Calculated properties

DFT (r2SCAN) predicts that LiYZnN2 (P3m1, no. 156) has a density of 5.42 g/cm³ and a cohesive energy of 4.35 eV/atom.

DFT (r2SCAN) predicts that LiPt2Al (I4/mmm, no. 139) has a density of 13.20 g/cm³, a cohesive energy of 5.15 eV/atom and a states at Fermi level of 0.167 per eV per atom.

DFT (r2SCAN) predicts that ScBe2C2 (P-3m1) has a density of 3.17 g/cm³, an energy above competing phases of 111 meV/atom, a cohesive energy of 5.71 eV/atom and a states at Fermi level of 0.35 per eV per atom.

r2SCAN+U gives Fe4(OH)F7 (P1, no. 1) a density of 4.49 g/cm³ and an energy above competing phases of 28 meV/atom.

DFT (r2SCAN) predicts that Sc2SnTe (P-6m2, no. 187) has a density of 5.31 g/cm³, an energy above competing phases of 49 meV/atom, a cohesive energy of 4.40 eV/atom and a states at Fermi level of 0.29 per eV per atom.

r2SCAN+rVV10 gives K2CuBi (Cmcm, no. 63) a density of 4.39 g/cm³, an energy above competing phases of 85 meV/atom and a cohesive energy of 2.42 eV/atom.

r2SCAN+rVV10 gives Cs3SbS3 (P2_13, no. 198) a density of 3.84 g/cm³, an energy above competing phases of -84 meV/atom and a cohesive energy of 3.24 eV/atom.

r2SCAN+rVV10 predicts that LuAu3 (Pmmn, no. 59) has a density of 17.01 g/cm³, an energy above competing phases of -7 meV/atom, a cohesive energy of 4.75 eV/atom and a states at Fermi level of 0.32 per eV per atom.

DFT (r2SCAN) gives HfZr (Pnma) a density of 9.76 g/cm³, an energy above competing phases of 32 meV/atom, a cohesive energy of 6.02 eV/atom and a states at Fermi level of 0.71 per eV per atom.

DFT (r2SCAN) gives Ca3Mg2AgPb3 (P-6m2) a density of 5.99 g/cm³, a cohesive energy of 2.77 eV/atom and a states at Fermi level of 0.288 per eV per atom.

DFT (r2SCAN) gives Mg2ZnF6 (P321, no. 150) a density of 3.85 g/cm³ and a cohesive energy of 4.53 eV/atom.

rev-vdW-DF2 gives Ta2MoS6 (P3m1, no. 156) a density of 6.38 g/cm³, an energy above competing phases of 22 meV/atom and a states at Fermi level of 0.38 per eV per atom.

DFT (r2SCAN) predicts that BaAl2Si2 (Cmcm, no. 63) has a density of 3.43 g/cm³, an energy above competing phases of 65 meV/atom, a cohesive energy of 4.02 eV/atom and a states at Fermi level of 0.15 per eV per atom.

r2SCAN+U gives ZnNiO2 (R-3m, no. 166) a density of 6.86 g/cm³.

DFT (r2SCAN) predicts that Hg7Te6I2 (Imm2, no. 44) has a density of 7.28 g/cm³, an energy above competing phases of 16 meV/atom and a cohesive energy of 1.53 eV/atom.

DFT (PBEsol) gives TlAlMo2O8 (P-3m1, no. 164) a density of 4.66 g/cm³.

optB86b-vdW predicts that Ca4Bi2Te3Br2 (P-3m1, no. 164) has a density of 5.02 g/cm³ and an energy above competing phases of 38 meV/atom.

DFT (PBEsol) gives Ni4Be2H (P4/mmm, no. 123) a density of 7.37 g/cm³ and a states at Fermi level of 0.37 per eV per atom.

DFT (r2SCAN) gives NaGaGe (P4/nmm, no. 129) (ISPIN = 1) a density of 4.25 g/cm³ and a states at Fermi level of 0.176 per eV per atom.

r2SCAN+rVV10 predicts that K3NaNi2Se4 (Pmm2, no. 25) has a density of 3.96 g/cm³, an energy above competing phases of 39 meV/atom and a cohesive energy of 3.38 eV/atom.

DFT (r2SCAN) gives MgSc3O4 (Pm-3m, no. 221) a density of 4.31 g/cm³, an energy above competing phases of 245 meV/atom, a cohesive energy of 6.12 eV/atom and a states at Fermi level of 0.31 per eV per atom.

DFT (LDA) predicts that Ca2MgWO6 (R3, no. 146) has a density of 5.68 g/cm³.

DFT (r2SCAN) gives Th2Mo2C3 (C2/m) a density of 10.29 g/cm³, an energy above competing phases of -68 meV/atom, a cohesive energy of 6.95 eV/atom and a states at Fermi level of 0.32 per eV per atom.

DFT (r2SCAN) gives SrNi2B2N (I4/mmm, no. 139) a density of 5.94 g/cm³, an energy above competing phases of 100 meV/atom, a cohesive energy of 5.33 eV/atom and a states at Fermi level of 0.51 per eV per atom.

DFT (r2SCAN) gives Ni3InN (Pm-3m) a density of 8.96 g/cm³, an energy above competing phases of -37 meV/atom, a cohesive energy of 4.37 eV/atom and a states at Fermi level of 0.30 per eV per atom.

DFT (r2SCAN) gives Hf2ZnN (P6_3/mmc, no. 194) a density of 11.67 g/cm³, an energy above competing phases of 96 meV/atom, a cohesive energy of 5.79 eV/atom and a states at Fermi level of 0.37 per eV per atom.

r2SCAN+rVV10 predicts that La2SnS4 (I-42d) has a density of 5.24 g/cm³, an energy above competing phases of 48 meV/atom and a cohesive energy of 5.38 eV/atom.

DFT (r2SCAN) predicts that thiogallate-type CdAl2S4 has a density of 3.07 g/cm³, an energy above competing phases of -42 meV/atom and a cohesive energy of 4.03 eV/atom. In the lab, CdAl2S4 (I-4) shows a density of 3.06 g/cm³ (thiogallate).

r2SCAN+rVV10 predicts that Li3NbOCl5 (P2/m, no. 10) has a density of 2.77 g/cm³, an energy above competing phases of 40 meV/atom and a cohesive energy of 4.19 eV/atom.

r2SCAN+rVV10 gives Na2PdCl5 (P-1, no. 2) a density of 2.92 g/cm³, an energy above competing phases of 33 meV/atom and a cohesive energy of 3.04 eV/atom.

r2SCAN+D4 gives Hg2SbF7 (C2/m, no. 12) a density of 6.19 g/cm³ and an energy above competing phases of 32 meV/atom.

r2SCAN+rVV10 predicts that K2WS4 (Pnma, no. 62) has a density of 3.36 g/cm³, an energy above competing phases of -94 meV/atom and a cohesive energy of 4.36 eV/atom.